r2SCAN gives Ge1 Ir1 Na1 [Pnma] a K_0 of 112 GPa. r2SCAN+rVV10 gives mullite-type YMn₂O₅ a max. atomic moment of 3.13 μ_B, a J_s of 0.00 T and an energy gain of the FM state over the most stable alternative spin configuration of -33 meV per magnetic atom. When YMn2O5 (phase not stated) is measured, the ordered moment is 2.78 μB (for Mn, 4.2 K, Mn4+ site, helical order, neutron diffraction). PBEsol's harmonic phonons gives RhTaO4 [I41md] a zero-point renormalization of the band gap at fixed lattice parameters of -227 meV and a band gap renormalization at room temperature (fixed lattice) of -312 meV. r2SCAN predicts that Co7 Y2(10-11) surface [R-3m] has a surface formation energy of 1.71 J m⁻². r2SCAN+U predicts that Cu8 O16 Sr7 V1 [Imm2] has a max. atomic moment of 1.56 μ_B, a J_s of 0.06 T, a magnitude of the spin polarisation P at the Fermi energy of 2 % and an energy gain of the FM state over the most stable alternative spin configuration of -43 meV per magnetic atom. r2SCAN+rVV10 gives O1 Sc2 Tl2 Y2 [I4/mmm] a K_0 of 86 GPa. r2SCAN+rVV10 predicts that Hf1 Zn1 [Pm-3m] has a magnetic moment of 0.00 μB per atom. r2SCAN+U predicts that Sr16CuCr7Sb8O48 [I4/m] has a crystal density of 6.06 g cm⁻³ and a decomposition energy (negative if stable) of 8 meV/atom. r2SCAN+U+rVV10 gives Ba4 C1 Ca1 Cu2 O9 [Amm2] an E_form of -2.38 eV atom⁻¹. r2SCAN predicts that the neutral Ca vacancy (V_Ca) in Ag2 Bi2 Ca1 [Cmcm] has a change in net magnetic moment per vacancy of 0.00 μ_B. r2SCAN gives Ge1 O6 Rb2 Te1 [R3] a magnetic moment of 0.00 μB per atom. r2SCAN predicts that Hf3 Tl1(112) surface [I4/mmm] has a surface formation energy of 1.66 J m⁻².